DFT results

monoclinic Pt1 Rh1 in C2/m was studied in r2SCAN meta-GGA, where its imaginary part of the dielectric constant due to interband transitions at 0.5 eV equals 198, its imaginary part of the dielectric constant due to interband transitions at 0.75 eV equals 88, its imaginary part of the dielectric constant due to interband transitions at 1 eV equals 60, its imaginary part of the dielectric constant due to interband transitions at 1.25 eV equals 46, its imaginary part of the dielectric constant due to interband transitions at 1.5 eV equals 37 and its imaginary part of the dielectric constant due to interband transitions at 2 eV equals 26. Within r2SCAN meta-GGA, Sc4BiS2 in Cmcm is found to have an imaginary part of the dielectric constant due to interband transitions at 0.5 eV of 73, an imaginary part of the dielectric constant due to interband transitions at 0.75 eV of 47, an imaginary part of the dielectric constant due to interband transitions at 1 eV of 23, an imaginary part of the dielectric constant due to interband transitions at 1.25 eV of 19, an imaginary part of the dielectric constant due to interband transitions at 1.5 eV of 16 and an imaginary part of the dielectric constant due to interband transitions at 2 eV of 13. Within r2SCAN+rVV10, monoclinic As1 S2 Se3 Sn6 in C2/m is found to have an imaginary part of the dielectric constant due to interband transitions at 0.5 eV of 19, an imaginary part of the dielectric constant due to interband transitions at 0.75 eV of 7.7, an imaginary part of the dielectric constant due to interband transitions at 1 eV of 9.0, an imaginary part of the dielectric constant due to interband transitions at 1.25 eV of 16, an imaginary part of the dielectric constant due to interband transitions at 1.5 eV of 24 and an imaginary part of the dielectric constant due to interband transitions at 2 eV of 36. Within r2SCAN meta-GGA, hexagonal Ge1 Rh1 Sc1 in P-62m is found to have an imaginary part of the dielectric constant due to interband transitions at 0.5 eV of 23, an imaginary part of the dielectric constant due to interband transitions at 0.75 eV of 17, an imaginary part of the dielectric constant due to interband transitions at 1 eV of 29, an imaginary part of the dielectric constant due to interband transitions at 1.25 eV of 29, an imaginary part of the dielectric constant due to interband transitions at 1.5 eV of 19 and an imaginary part of the dielectric constant due to interband transitions at 2 eV of 12. Within r2SCAN meta-GGA, hexagonal Cu3 Ni1 in P63/mmc is found to have an imaginary part of the dielectric constant due to interband transitions at 3 eV of 9.9 and an imaginary part of the dielectric constant due to interband transitions at 5 eV of 6.9. Within r2SCAN meta-GGA, tetragonal Sb5 Ti11 in I422 is found to have an imaginary part of the dielectric constant due to interband transitions at 0.5 eV of 57, an imaginary part of the dielectric constant due to interband transitions at 0.75 eV of 44, an imaginary part of the dielectric constant due to interband transitions at 1 eV of 36, an imaginary part of the dielectric constant due to interband transitions at 1.25 eV of 30, an imaginary part of the dielectric constant due to interband transitions at 1.5 eV of 26 and an imaginary part of the dielectric constant due to interband transitions at 2 eV of 18. monoclinic Ba1 La2 Se4 Sr1 in P2/m was studied in r2SCAN+rVV10, where its imaginary part of the dielectric constant due to interband transitions at 0.5 eV equals 7.7, its imaginary part of the dielectric constant due to interband transitions at 0.75 eV equals 3.9, its imaginary part of the dielectric constant due to interband transitions at 1 eV equals 1.4, its imaginary part of the dielectric constant due to interband transitions at 1.25 eV equals 1.0, its imaginary part of the dielectric constant due to interband transitions at 1.5 eV equals 1.2 and its imaginary part of the dielectric constant due to interband transitions at 2 eV equals 1.7. tetragonal Fe1 Mn1 N2 in I-42d was studied in r2SCAN meta-GGA, where its imaginary part of the dielectric constant due to interband transitions at 3 eV equals 13 and its imaginary part of the dielectric constant due to interband transitions at 5 eV equals 6.5. Ti2Ru3Al in P4/mmm was studied in r2SCAN meta-GGA, where its imaginary part of the dielectric constant due to interband transitions at 3 eV equals 29 and its imaginary part of the dielectric constant due to interband transitions at 5 eV equals 13. Within r2SCAN meta-GGA, rhombohedral La1 Ni1 Pt1 Zn1 in R3m is found to have an imaginary part of the dielectric constant due to interband transitions at 3 eV of 9.3 and an imaginary part of the dielectric constant due to interband transitions at 5 eV of 6.2. orthorhombic Ca1 Ga2 Y1 in Amm2 was studied in r2SCAN meta-GGA, where its imaginary part of the dielectric constant due to interband transitions at 0.5 eV equals 34, its imaginary part of the dielectric constant due to interband transitions at 0.75 eV equals 24, its imaginary part of the dielectric constant due to interband transitions at 1 eV equals 23, its imaginary part of the dielectric constant due to interband transitions at 1.25 eV equals 27, its imaginary part of the dielectric constant due to interband transitions at 1.5 eV equals 23 and its imaginary part of the dielectric constant due to interband transitions at 2 eV equals 15. Within r2SCAN meta-GGA, hexagonal Cd1 In1 Mg6 in P-6m2 is found to have an imaginary part of the dielectric constant due to interband transitions at 0.5 eV of 160, an imaginary part of the dielectric constant due to interband transitions at 0.75 eV of 106, an imaginary part of the dielectric constant due to interband transitions at 1 eV of 77, an imaginary part of the dielectric constant due to interband transitions at 1.25 eV of 52, an imaginary part of the dielectric constant due to interband transitions at 1.5 eV of 31 and an imaginary part of the dielectric constant due to interband transitions at 2 eV of 18. Within r2SCAN meta-GGA, orthorhombic B4 Ta1 W3 in Pmm2 is found to have an imaginary part of the dielectric constant due to interband transitions at 3 eV of 13 and an imaginary part of the dielectric constant due to interband transitions at 5 eV of 13. Within r2SCAN+rVV10, Sn4SbTe2S in P2/m is found to have an imaginary part of the dielectric constant due to interband transitions at 0.5 eV of 22, an imaginary part of the dielectric constant due to interband transitions at 0.75 eV of 13, an imaginary part of the dielectric constant due to interband transitions at 1 eV of 22, an imaginary part of the dielectric constant due to interband transitions at 1.25 eV of 47, an imaginary part of the dielectric constant due to interband transitions at 1.5 eV of 56 and an imaginary part of the dielectric constant due to interband transitions at 2 eV of 42. Within r2SCAN meta-GGA, tetragonal Dy1 Ge1 Ti1 in P4/nmm is found to have an imaginary part of the dielectric constant due to interband transitions at 3 eV of 12 and an imaginary part of the dielectric constant due to interband transitions at 5 eV of 8.2. Within r2SCAN meta-GGA, ZrAgZn2 in Cmcm is found to have an imaginary part of the dielectric constant due to interband transitions at 3 eV of 11 and an imaginary part of the dielectric constant due to interband transitions at 5 eV of 11. orthorhombic Au10 Ca1 Pd2 in Fmmm was studied in r2SCAN meta-GGA, where its imaginary part of the dielectric constant due to interband transitions at 3 eV equals 10 and its imaginary part of the dielectric constant due to interband transitions at 5 eV equals 5.1. hexagonal Ag1 Cu1 Ir1 Mg3 Y3 in P-6 was studied in r2SCAN meta-GGA, where its imaginary part of the dielectric constant due to interband transitions at 0.5 eV equals 86, its imaginary part of the dielectric constant due to interband transitions at 0.75 eV equals 62, its imaginary part of the dielectric constant due to interband transitions at 1 eV equals 38, its imaginary part of the dielectric constant due to interband transitions at 1.25 eV equals 21, its imaginary part of the dielectric constant due to interband transitions at 1.5 eV equals 22 and its imaginary part of the dielectric constant due to interband transitions at 2 eV equals 16. Within r2SCAN meta-GGA, cubic C10 Eu1 in Im-3 is found to have an imaginary part of the dielectric constant due to interband transitions at 3 eV of 5.5 and an imaginary part of the dielectric constant due to interband transitions at 5 eV of 3.3. orthorhombic In2 La1 Pd1 in Cmcm was studied in r2SCAN meta-GGA, where its imaginary part of the dielectric constant due to interband transitions at 3 eV equals 11 and its imaginary part of the dielectric constant due to interband transitions at 5 eV equals 7.3. Within r2SCAN meta-GGA, tetragonal Ni12 Sb3 Si1 in P4/mmm is found to have an imaginary part of the dielectric constant due to interband transitions at 3 eV of 9.0 and an imaginary part of the dielectric constant due to interband transitions at 5 eV of 8.4. Within r2SCAN meta-GGA, hexagonal C1 P1 Zr2 in P63/mmc is found to have an imaginary part of the dielectric constant due to interband transitions at 0.5 eV of 11, an imaginary part of the dielectric constant due to interband transitions at 0.75 eV of 5.6, an imaginary part of the dielectric constant due to interband transitions at 1 eV of 6.9, an imaginary part of the dielectric constant due to interband transitions at 1.25 eV of 10, an imaginary part of the dielectric constant due to interband transitions at 1.5 eV of 13 and an imaginary part of the dielectric constant due to interband transitions at 2 eV of 14. Within r2SCAN meta-GGA, monoclinic Ca4 Ge5 Si2 in P2/m is found to have an imaginary part of the dielectric constant due to interband transitions at 0.5 eV of 44, an imaginary part of the dielectric constant due to interband transitions at 0.75 eV of 34, an imaginary part of the dielectric constant due to interband transitions at 1 eV of 28, an imaginary part of the dielectric constant due to interband transitions at 1.25 eV of 24, an imaginary part of the dielectric constant due to interband transitions at 1.5 eV of 22 and an imaginary part of the dielectric constant due to interband transitions at 2 eV of 18. hexagonal C1 Ge3 Y5 in P63/mcm was studied in r2SCAN meta-GGA, where its imaginary part of the dielectric constant due to interband transitions at 0.5 eV equals 20, its imaginary part of the dielectric constant due to interband transitions at 0.75 eV equals 16, its imaginary part of the dielectric constant due to interband transitions at 1 eV equals 23, its imaginary part of the dielectric constant due to interband transitions at 1.25 eV equals 26, its imaginary part of the dielectric constant due to interband transitions at 1.5 eV equals 16 and its imaginary part of the dielectric constant due to interband transitions at 2 eV equals 13.